{"formula": "bare (0001) face of beta-Si3N4", "case": "Cl atom (in BCl2; bonded to B) of reacted BCl3 (split into BCl2 (on N and Si) and Cl (on Si)), surface coverage 0.67 nm⁻²", "xc": "r2SCAN+rVV10", "remark": "the surface is metastable, as it has a lower form; other products may be lower", "interatomic distance between bonded Cl and B atoms [Å]": 1.74, "z − z(top heavy atom of the adsorbate-free surface) [Å]": 2.1}
{"formula": "amorphous SiO2 with a surface fluorine density of 4.1 nm⁻²", "case": "Cl atom (in BCl2; bonded to B; one of 2 alike) of reacted BCl3 (split into BCl2 (on O) and Cl (on Si)), surface coverage 0.69 nm⁻²", "xc": "r2SCAN+rVV10", "remark": "one small patch, and a learned potential made the glass; the surface is metastable, as it has a lower form; other products may be lower", "interatomic distance between bonded Cl and B atoms [Å]": 1.74, "z − z(top heavy atom of the adsorbate-free surface) [Å]": 1.5}
{"formula": "bare amorphous InGaZnO4", "case": "Cl atom (bonded to B) of intact adsorbed BCl3, coverage 0.86 per nm²", "xc": "r2SCAN+rVV10", "remark": "one small patch, and a learned potential made the glass; partly dissociated, with a bond stretched by over 18%; at best metastable, as a reacted form is lower", "interatomic distance between bonded Cl and B atoms [Å]": 1.77, "z − z(top heavy atom of the adsorbate-free surface) [Å]": 1.9}
{"formula": "(2×2)-O/Ru(0001) (0.25 ML, hcp hollow)", "case": "Cl atom (in BCl2; bonded to B) of reacted BCl3 (split into BCl2 (on O and Ru) and Cl (on Ru)), surface coverage 0.99 nm⁻²", "xc": "r2SCAN+rVV10", "remark": "other products may be lower", "interatomic distance between bonded Cl and B atoms [Å]": 1.75, "z − z(top heavy atom of the adsorbate-free surface) [Å]": 3.5}
{"formula": "bare Cu(111)", "case": "Cl atom (bonded to B, and to Cu of the surface; one of 3 alike) of intact adsorbed BCl3, coverage 1.14 per nm²", "xc": "r2SCAN+rVV10", "interatomic distance between bonded Cl and B atoms [Å]": 1.87, "interatomic distance of the Cl-Cu bond (adsorbate to substrate) [Å]": 2.45, "z − z(top heavy atom of the adsorbate-free surface) [Å]": 2.5}